Computed values

1. clean (100) surface of TiN, surface Ti atom (bonded to 5 N; 0.2 Å below the surface's top heavy atom; one of 13 alike): PBEsol ΔSCF on r2SCAN+rVV10 geometries (remark: its lab check passed, but had no case like this) Ti 2p3/2 binding energy shift relative to the substrate peak 0.03 eV
2. pristine (001) facet of C54-type TiSi2, surface Ti atom (bonded to 7 Si, and to Cl and Al of the adsorbate; level with the adsorbate-free surface's top heavy atom) beside intact adsorbed AlCl3, θ = 0.64 nm⁻²: r2SCAN ΔSCF on r2SCAN+rVV10 geometries (remark: its lab check passed, but had no case like this; the thin slab distorts; the surface is metastable, as it has a lower form; at best metastable, as a reacted form is lower; a bond of the surface opens) Ti 2p3/2 binding energy shift relative to the substrate peak 0.64 eV, initial-state contribution to the Ti 2p3/2 core-level shift relative to the substrate peak 1.00 eV, final-state (screening) contribution to the Ti 2p3/2 binding energy shift from the substrate line -0.36 eV
3. amorphous SiO2 with a surface OH density of 4.1 nm⁻², Ti atom (bonded to 4 O, and to O of the surface) of intact adsorbed Ti(OMe)4, θ = 0.69 nm⁻²: HSE06 ΔSCF on r2SCAN+rVV10 geometries (remark: not checked against measurements; one small patch, and a learned potential made the glass; the surface is metastable, as it has a lower form; less sure for a transition metal in a compound) core-level Ti 2p3/2 binding-energy shift (relative to Ti bonded to 4 O in gaseous Ti(OMe)4) 0.67 eV
4. bare anatase-phase TiO2 (101) substrate, surface Ti atom (bonded to 5 O, and to O of the adsorbate; 0.6 Å below the adsorbate-free surface's top heavy atom) beside intact adsorbed MoO2Cl2, θ = 0.86 nm⁻²: PBEsol ΔSCF on r2SCAN+rVV10 geometries (remark: its lab check passed, but had no case like this; partly dissociated, with a bond stretched by over 18%; less sure for a transition metal in a compound) Ti 2p3/2 binding energy shift relative to the substrate peak 0.04 eV